At the HSE06 level, ordered Ba0.25Sr0.75S (P4/mmm, No. 123) (remark: doubtful: it includes the strain energy of another functional's geometry) shows an energy of formation of -2.28 eV per atom.
According to r²SCAN, ordered MnCo2Si0.5Ge0.5 (P4/mmm, No. 123) (-1% (001) biaxial strain) has a calculated band gap of 0.00 eV.
According to mTASK, ordered Mg0.5Zn0.5GaAlO4 (Imm2, No. 44) (-1.5% (001) biaxial strain) has an onset of strong absorption (10 per μm) of 6.728 eV, a reflectance at 589 nm of 6.241 %, a refractive index at 589 nm of 1.666, an extinction coefficient at 589 nm of 0.000, a refractive index at 193 nm of 1.875 and an extinction coefficient at 193 nm of 0.117.
When Ag (Fm-3m) is measured, the bulk modulus is 105 GPa (adiabatic). According to PET-MAD-S 1.6 (machine-learned potential), Ag has a bulk modulus of 84 GPa.
According to r²SCAN, Cd3Hg2ZnTe6 (Cm) (-3% biaxial strain in the (001) plane) has an energy relative to the unstrained cell of 14.07 meV/atom and a mean in-plane stress, positive in tension of -2.143 GPa.
At the PBEsol level, Mn4CdGaC2 (P-6m2) (on the lattice of Mn4ZnGaC2) shows a calculated band gap of 0.00 eV.
According to HSE06, ScCr2B6 (P6/mmm, No. 191) has a calculated band gap of 0.00 eV.
According to LDA (VWN), CrPt9Ag2 (P4/mmm, No. 123) (ISPIN = 1) has a density of states within about 0.4 eV of the Fermi level of 1.150 states/eV per atom.
According to LAK, Pb5HgSeTe5 (P3m1, No. 156) has a calculated band gap of 0.85 eV.
According to PBEsol+U, Cs2CeCl6 (Fm-3m) (remark: doubtful: the differences between the cells may be largely numerical noise or rounding) has an elastic constant C11 of 15.37 GPa and an elastic constant C12 of 7.75 GPa.
According to PET-OMAD-S (machine-learned potential), ordered Mo1.5W0.5TiC3 (P-3m1, No. 164) (remark: without LO-TO splitting) has a top optical phonon of 700 cm⁻¹.
At the PBEsol level, Ni5Cu2Au2 (Immm, No. 71) (-1% (001) biaxial strain) shows a volume of 12.0 Å³ per atom.